With MACE-MPA-0 (machine-learned potential), we obtain for HfWO5 (space group Pmn21) (-1% biaxial strain in the (100) plane) a strain energy per atom of 3.329 meV/atom and an average in-plane stress (tensile positive) of -3.673 GPa. With HSE06@PBE, we obtain for monoclinic ordered Mg0.4Zn0.6O (space group Cm, #8) (+1.5% axial strain in the [100] direction) a theoretical energy band gap of 3.4 eV. Experiment gives Mg0.4Zn0.6O (alloy, wurtzite, P63mc) an optical gap of 4.35 eV (film, 298 K, approximate, excitonic absorption edge, barrier layers, optical transmittance). With DFT-PBEsol, we obtain for monoclinic ordered RbO3I0.5Br0.5 (space group Cm, #8) (lattice parameters set to Cs2O6IBr values) a static dielectric constant ε_0 of 10. With DFT-PBE, we obtain for rhombohedral Mg3Zn4O7 (space group R3m, #160) (R3m atomic arrangement with 43% mixed pairs) a formation energy of -2.0 eV atom⁻¹. Calculations on cubic Fe (space group Fm-3m, #225) with DFT-PBE (remark: doubtful) yield a density of states within about 0.2 eV of the Fermi energy of 1.698 states/eV per atom and a ⟨v_F⟩ of 3.600 10⁵ m/s. Calculations on tetragonal YGaAl2N4 (space group P-42m, #111) with DFT (LDA) yield a hole effective mass (harmonic mean over directions) of 1.627 m_0. Calculations on β-GeTe with hybrid DFT (HSE06) yield a theoretical minimum direct band gap of 0.455 eV. With PBE+D3(BJ), we obtain for orthorhombic PbSiO3 (space group Cmcm, #63) a θ_D^el of 445.7 K. With DFT-PBEsol, we obtain for hexagonal-diamond Ge (space group P6_3/mmc, #194) (biaxially strained by -2.4% in the (10-10) plane, cell otherwise fixed) a strain energy per atom of 14.78 meV/atom and an average in-plane stress (tensile positive) of -4.597 GPa. Calculations on Sr2SeSO2 (space group Cc) (+3% biaxial strain in the (001) plane) with DFT-PBEsol yield a strain energy per atom of 10.74 meV/atom and an average in-plane stress (tensile positive) of 2.618 GPa. With SevenNet-0 (machine-learned potential), we obtain for monoclinic ordered Zr0.25Hf0.75O2 (space group P2/m, #10) a K_0 of 192 GPa. With GLLB-SC, we obtain for a nanosheet of HfBr2 an electron effective mass m* of 0.45 m_0.